{"compound": "zincite (zinc oxide)", "system": "Pt_Zn defect, charge +1, spin 1/2, about Cs symmetry, nucleus: Zn with 4 O at 1.96 to 2.01 Å, 3.05 Å from the atom with the most spin, mean of 2 alike", "method": "HSE06", "eQV_zz/h (⁶⁷Zn) [MHz]": 7.78, "quadrupolar asymmetry parameter ηQ": 0.53, "spin density integrated over the atom's Voronoi cell [electrons]": 0.010, "Ns↑ − Ns↓ in the atom's PAW sphere [electrons]": -0.002, "PAW-sphere p spin population of the atom [electrons]": -0.001, "d contribution to the site's PAW-sphere spin magnetisation [electrons]": 0.006}